Computed values

SrCo₂N₂(1 0 0) (I4/mcm), film thickness 12.0 Å / HISS+SOC / ionization energy: 3.5 eV
KPbF2Br (Cmcm), (100) surface, 5.9 Å film / HISS / ionization energy: 7.7 eV
K₂HgCl₄(0 0 1) (C2/m), film thickness 13.8 Å / SCAN+rVV10 / ionization energy: 6.2 eV
Cs₂PbBrI₃(1 0 0) (Immm), film thickness 8.8 Å / MS0 / ionization energy: 5.1 eV
MgAg2TiS4 (I-4), (100) surface, 11.3 Å film / DFT-PBEsol / ionization energy: 6.1 eV
Ga₂Al₅N₇(0 0 1) (C2/m), film thickness 12.8 Å / DFT (LDA) / ionization energy: 5.5 eV
Ba2CoN2, (001) film, about 13 Å thick (on the ordered crystal's own axes), with C for the outermost N / hybrid DFT (HSE06) / ionization energy: 2.7 eV
Mg2Cd2Se3Te (R3m), (11-20) surface, 6.5 Å film / r²SCAN+D3(BJ)-ATM / ionization energy: 5.8 eV
SrBi₂O₆(101̄1) (P6₃/mcm), film thickness 6.6 Å / DFT-PBEsol / ionization energy: 6.8 eV
MnTe2S6 (C2/m), sheet, 2 layers / HSEsol / ionization energy: 5.9 eV
ordered NiSe₀.₅S₁.₅ (P3̄m1), free-standing 2D crystal, layer count 1 / rVV10 / ionization energy: 5.6 eV
PbSn₅Se₆(0 1 0) (C2/m), film thickness 12.7 Å / HSEsol+SOC / ionization energy: 4.9 eV
CdSn₃Se₄(101̄0) (R3̄m), film thickness 4.8 Å / WC (remark: doubtful: the cells may differ in a second way, such as a distortion that only some of them made, so their differences needn't come from the stated change) / ionization energy: 4.6 eV
Cs₂BaI₄(0 1 0) (C2/m), film thickness 5.1 Å / r²SCAN+D4 / ionization energy: 6.3 eV
BeZn₃S₄(1 0 0) (I4̄2m), film thickness 13.1 Å / DFT (LDA) / ionization energy: 6.5 eV
Mo₂SSe₂Te, free-standing 2D crystal / HSE12s (remark: doubtful) / ionization energy: 5.3 eV
indium diiodide, (001) surface slab, around 11 angstroms thick, outermost iodine swapped out for chlorine / HSE12 / ionization energy: 6.8 eV
Cd₂Zn₃S₄Se(1 0 0) (I4̄m2), film thickness 3.9 Å / DFT-PBEsol / ionization energy: 5.8 eV
ScAlO3 (P21/m), (010) surface, 8.1 Å film / DFT-PBEsol / ionization energy: 5.5 eV
GaAlAsSb(0 1 0) (Pmc2₁), film thickness 7.2 Å / HSE12s / ionization energy: 5.0 eV
SrNi₂ZnF₈(1 0 0) (Cmmm), film thickness 10.2 Å / hybrid DFT (HSE06) / ionization energy: 9.0 eV
Ba2MgF6 (I4/mmm), (100) surface, 6.0 Å film / hybrid DFT (HSE06) / ionization energy: 9.2 eV
LaTl5Te4 (C2/m), (100) surface, 9.9 Å film / DFT (r2SCAN) / ionization energy: 4.2 eV
neptunium triiodide (Cmcm), free-standing 2D crystal, layer count 1 / HSE06+D3(BJ) / ionization energy: 6.4 eV